Simulation summary

Compound	Symmetry	Functional	Cell volume per atom [A^3/atom]
Ni3 Sc4 Sn1	C2/m	MACE-MPA-0 (machine-learned potential)	17.6
Al1 As2 In2 Sb1	C2/m	PET-OMAD-S (machine-learned potential)	22.6